Computed values

2H-MoS2 in P63/mmc, No. 194, fluorine-on-sulfur substitution (F(S)), 2H polytype, at the measured lattice, charge +1 by r²SCAN → average Bader charge of 3 Mo atoms 2.2 Å from the defect center 1.32 e, Bader charge of one S atom 2.8 Å from the defect center -0.62 e, average Bader charge of 6 S atoms 3.2 Å from the defect center -0.62 e, average Bader charge of 3 S atoms 3.8 Å from the defect center -0.63 e, average Bader charge of 2 Mo atoms 3.8 Å from the defect center 1.25 e, average Bader charge of 5 S atoms 4.2 Å from the defect center -0.60 e
Mo(110), with half a layer of O in threefold hollows (2×1), surface Mo atom (bonded to O, H and 10 Mo; 1.2 Å below the adsorbate-free surface's top heavy atom; one of 5 alike) beside reacted trisilylamine (split into H6NSi3 (on Mo and O) and 3 × H (on Mo)), coverage 0.89 per nm² by r2SCAN on r2SCAN+rVV10 geometries (remark: other products may be lower) → ground-state q_Bader(Mo) 0.48 e, Mo Bader charge (core-hole state, incl. hole charge) 0.03 e, difference between the highest and lowest initial-state Mo 3d5/2 shifts of like atoms 0.23 eV
pristine tungsten (110) substrate, Mo atom (in MoO2; bonded to 2 O, and to 3 W of the surface) of the adsorbed product of the step MoO2Cl* → MoO2* + Cl* (earlier: MoO2Cl2 dissociates at its bond to Cl), coverage 0.88 per nm² by r2SCAN on r2SCAN+rVV10 geometries (remark: the product may have lower forms) → ground-state q_Bader(Mo) 0.42 e, Mo Bader charge (core-hole state, incl. hole charge) 0.11 e, change in adsorbate Bader electron population from the ground state to the core-hole state (overestimates electron transfer) 1.26
Rh in Fm-3m, No. 225, Mo on Rh's site at the intrinsic stacking fault on (111) by r²SCAN → Q_Bader(Mo), site nearest the fault plane 1.07 e, shortest interatomic distance from Mo at the site adjacent to the fault plane (closest site) 2.658 Å, net atomic charge of Mo from Bader analysis, far from the fault 1.08 e, distance between Mo and its closest neighboring atom, far from the fault 2.669 Å, ΔV_rel at a site remote from the fault plane 1.5 Å^3
Mo adatom on a free-standing 1T-TiS2 monolayer containing a single top-layer S vacancy, where it lands from below by r2SCAN+rVV10 → Mo Bader charge 0.61 e, distance of closest approach between Mo and S atoms 2.26 Å, distance of closest approach between Mo and Ti atoms 2.73 Å
an extra Mo atom in amorphous In2O3, charge +6, mean over cells' lowest sites by r²SCAN (remark: a learned potential made the glass) → Mo Bader charge 2.81 e, net spin magnetization 0 μB
hydroxyl-terminated wurtzite ZnO(0001) with bridging OH at a surface density of 5.6 nm⁻², Mo atom (in ClMoO2; bonded to 2 O and Cl, and to 2 O of the surface) of the adsorbed product of the step O-H* + MoO2Cl2 → O-MoO2Cl* + HCl, coverage 0.92 per nm² by r2SCAN on r2SCAN+rVV10 geometries (remark: the slab has an unscreened polarization field; the product may have lower forms) → ground-state q_Bader(Mo) 2.64 e
interstitial Mo atom in phosphosilicate glass with P/Si ratio 1/8, charge 0, mean over cells by r²SCAN (remark: the glass is a bond-switching model) → q_Bader(Mo) at the starting point of migration 2.04 e, net magnetic moment (spin) before the hop 0 μB, closest-atom distance from Mo at the starting site for migration 1.74 Å, strain energy of the amorphous host at the initial state of the hop 13.25 eV
RuAl in Pm-3m, Mo on Al's site at the top of the slip by [001] on (110) by r²SCAN (remark: this method probably overstates the magnetism) → Q_Bader(Mo), site nearest the fault plane 0.78 e, shortest interatomic distance from Mo at the site adjacent to the fault plane (closest site) 2.453 Å, net atomic charge of Mo from Bader analysis, far from the fault 0.90 e, distance between Mo and its closest neighboring atom, far from the fault 2.591 Å
amorphous Al2O3 between Mo(110) electrodes with 6.2 more O per nm², Mo atom (bonded to 13 Mo at 2.54 to 3.31 Å; 2.3 Å into the electrode from the electrode's outer plane) in a stack by r²SCAN (remark: one small model of the interface; the stack has a lower, rebuilt form) → q_Bader(Mo) in the ground state 0.00 e
single Mo impurity atom in glassy SiO2 with 1 OH group to 6 Si, charge 0, mean over cells' lowest sites by r²SCAN (remark: the glass is a bond-switching model) → Mo Bader charge 1.68 e, net spin magnetization 2.7 μB
additional molybdenum atom in an amorphous SiOCN matrix containing 11% hydrogen, charge 0, mean over cells by r²SCAN (remark: the glass is a bond-switching model; an electronic state is unsure) → q_Bader(Mo) at the migration saddle 1.10 e, transition-state total magnetic moment for migration 4 μB, shortest interatomic distance to Mo at the migration transition state 1.72 Å, strain energy of the glass at the transition state of migration 6.50 eV
Mo_Zr substitutional defect in amorphous Ni50Zr50, mean over sites by r²SCAN (remark: a learned potential made the glass) → Mo Bader charge -0.23 e, Mo Bader volume 19.2 Å^3, on-site magnetic moment of Mo 0.0 μB, d_min(Mo–X), X = any neighbouring atom 2.47 Å
bare amorphous InGaZnO4, Mo atom (bonded to 2 O and 2 Cl, and to 2 O of the surface) of intact adsorbed MoO2Cl2, coverage 0.86 per nm² by r2SCAN on r2SCAN+rVV10 geometries (remark: one small patch, and a learned potential made the glass; partly dissociated, with a bond stretched by over 18%; at best metastable, as a reacted form is lower) → ground-state q_Bader(Mo) 2.60 e